Simulation summary

We ran r²SCAN+rVV10 on the band of the torsion of NH2 bonded to Mo (mixed with the skeletal bend at Mo bonded to two Cl, N and two O; wag of NH2 bonded to Mo; one mode per cell) at the reacting site after the step O-MoOCl3* + NH3 → O-MoOCl2(NH2)* + HCl (earlier: MoOCl4 binds at O-H and loses Cl as HCl) on α-cristobalite SiO2(101) slab bearing 4.9 single silanols (≡Si-OH) per square nanometer of surface (1.6 nm² per periodic cell) (remark: such values missed their lab check in r2SCAN+rVV10; the product may have lower forms; less sure, as it couples to atoms that were held) and found that its vibrational frequency in the harmonic approximation is 436 cm-1.